CsRbHgF6 in P3m1
functional: HSE06
formation energy: -1.69 eV per atom

Pt4GaSi in P4/mmm
functional: r²SCAN
formation energy: -0.70 eV per atom

Ta2MoSi in P4_2/mmc
functional: r²SCAN
formation energy: -0.36 eV per atom

WCoPt in Imm2
functional: r²SCAN
formation energy: -0.05 eV per atom